Simulation summary

- clean TiN(100) surface, surface Ti atom (bonded to 5 N, and to N of the adsorbate; 0.1 Å below the adsorbate-free surface's top heavy atom) beside intact adsorbed Zr(NMe2)4, coverage 0.86 per nm²: r2SCAN ΔSCF on r2SCAN+rVV10 geometries (remark: its lab check passed, but had no case like this) Ti 2p3/2 binding energy shift relative to the substrate peak -0.09 eV, Ti 2p3/2 XPS shift due to initial-state effects, measured from the substrate's own peak -0.12 eV, final-state (screening) contribution to the Ti 2p3/2 binding energy shift from the substrate line 0.03 eV